Calculated properties

Ca2Pd2In (space group Immm) by DFT-PBEsol => volume 22.4 Å³/atom
triclinic LiCuSiS3 (space group P1), superlattice with a 1 + 1 repeat by DFT-PBEsol => volume 18.0 Å³/atom
VSe2H, nanosheet by rVV10 => electron affinity 4.47 eV
tetragonal BaLaLuO2 (space group P4/mmm), superlattice with a 1 + 1 repeat by hybrid DFT (HSE06) => computed band gap 0.00 eV
tetragonal ZrPdCuIn (space group P4_2/mmc) by DFT (r2SCAN) => lattice constant a 4.610 Å, lattice constant c 6.473 Å, density 9.078 g/cm³, mean distance to the nearest neighbour 2.816 Å, mean distance from Pd to its 8 nearest neighbours 2.816 Å
Ag5Sn (space group Cmmm) by DFT (LDA) => volume 17.0 Å³/atom
NiAs-type BaO (space group P63/mmc) by DFT (r2SCAN) => bulk modulus 75 GPa; vs lab value: BaO (Fm-3m): bulk modulus 68.5 GPa
orthorhombic TiNb2 (space group Cmcm) by DFT-PBEsol => volume 17.1 Å³/atom